Calculated properties

## Au2InAl3 in No. 115, neutral Au antisite on the In site, 24-atom host supercell
DFT (r2SCAN) results
mean outward relaxation of the nearest neighbours around the defect: -0.041 angstrom
largest host-atom relaxation distance: 0.112 angstrom

## AgCu3Zn4 in No. 123, neutral Zn antisite on the Cu site (site 3 of 3), 32-atom host supercell
DFT (r2SCAN) results
mean outward relaxation of the nearest neighbours around the defect: 0.019 angstrom
largest host-atom relaxation distance: 0.037 angstrom